{"formula": "Hf2ZrS3Se3", "sg": "Cm", "case": "sheet, 2 layers", "xc": "PBE+D3(BJ)", "cleaving energy [J m-2]": 0.43}
{"formula": "VSn4S10", "sg": "C2/m", "case": "isolated sheet, N = 2 layers", "xc": "PET-OMat-S+D3(BJ) (machine-learned potential)", "cleaving energy [J m-2]": 0.35}
{"formula": "NbW2S6", "sg": "Cm", "case": "isolated sheet, 1L", "xc": "PBE+D3(BJ)", "cleaving energy [J m-2]": 0.60}
{"formula": "γ-GaSe", "sg": "R3m", "case": "sheet, 4 layers", "xc": "MACE-MPA-0+D3(BJ) (machine-learned potential)", "cleaving energy [J m-2]": 0.34}
{"formula": "VOCl", "sg": "Pmmn", "case": "sheet, 2 layers", "xc": "PBE+D3(BJ)", "cleaving energy [J m-2]": 0.27}
{"formula": "PbSn3O4", "sg": "P4mm", "case": "isolated sheet, N = 3 layers", "xc": "PBE+D3(BJ)", "cleaving energy [J m-2]": 0.61}
{"formula": "WSTe", "sg": "Pm", "case": "isolated sheet, 1L", "xc": "PBE+D3(BJ)", "cleaving energy [J m-2]": 0.52}
{"formula": "ReSTe", "sg": "R3m", "case": "isolated sheet, N = 3 layers", "xc": "PBE+D3(BJ)", "cleaving energy [J m-2]": 0.66}
{"formula": "rhombohedral Sb2Se3", "sg": "R-3m", "case": "sheet, 2 layers", "xc": "PET-MAD-S 1.6+D3(BJ) (machine-learned potential)", "cleaving energy [J m-2]": 0.37}
{"formula": "rhombohedral BiI3", "sg": "R-3", "case": "sheet, 1 layer", "xc": "r2SCAN+D3(BJ)", "cleaving energy [J m-2]": 0.17}
{"formula": "SnGeSe2", "sg": "Pmc2_1", "case": "isolated sheet, N = 2 layers", "xc": "rev-vdW-DF2", "cleaving energy [J m-2]": 0.52}
{"formula": "NbMoS4", "sg": "C2/m", "case": "isolated sheet, N = 2 layers", "xc": "PBE+D3(BJ)", "cleaving energy [J m-2]": 0.58}
{"formula": "CdMgCl4", "sg": "C2/m", "case": "isolated sheet, N = 5 layers", "xc": "PET-OMAD-S+D3(BJ) (machine-learned potential)", "cleaving energy [J m-2]": 0.29}
{"formula": "BN", "sg": "P-6m2", "case": "isolated sheet, 1L", "xc": "rev-vdW-DF2", "cleaving energy [J m-2]": 0.36}
{"formula": "NbSSe", "sg": "P6_3mc", "case": "isolated sheet, N = 4 layers", "xc": "PBE+D3(BJ)", "cleaving energy [J m-2]": 0.56}
{"formula": "TiS2", "sg": "P-3m1", "case": "sheet, 1 layer", "xc": "PBE+D3(BJ)", "cleaving energy [J m-2]": 0.53}